Calculated properties

Hf7Sc6SrN14 [R-3, No. 148] by r²SCAN -> E_form -2.0 eV per atom
InRu3Sc4 [P4/mmm, No. 123] by r²SCAN -> E_form -0.6 eV per atom
Mg2ThTe4 [Pnma] by r2SCAN+rVV10 -> E_form -1.2 eV per atom
Nb31C32 [Pm-3m] by r²SCAN -> E_form -0.6 eV per atom
Pa4Tl11LiF32 [P1, No. 1] by PBE0 -> E_form -3.0 eV per atom
Mg2CaLi4Si2N6 [P-1, No. 2] by r²SCAN -> E_form -1.1 eV per atom
Nb4CuC3Bi [P3m1, No. 156] by r²SCAN -> E_form -0.4 eV per atom
vanadium(IV) oxide (VO2) [P6_3/mmc, No. 194] by r2SCAN+rVV10 -> E_form -2.3 eV per atom [experimental value: V2O4 (P21/c): formation enthalpy = -344 kcal/mol, or -2.49 eV/atom (298 K)]
monoclinic GaTe [C2/m] by HSE06+D3 -> E_form -0.4 eV per atom [experimental value: formation enthalpy = -78.8 kJ/mol, or -0.40835 eV/atom (298 K, calorimetry)]
orthorhombic perovskite bismuth indate [Pna2_1, No. 33] by r²SCAN -> E_form -1.5 eV per atom
2H-niobium(IV) telluride, spin polarization neglected by r2SCAN+rVV10 -> E_form -0.5 eV per atom
Bi2Sr3O [Cmcm, No. 63] by r2SCAN+rVV10 -> E_form -1.7 eV per atom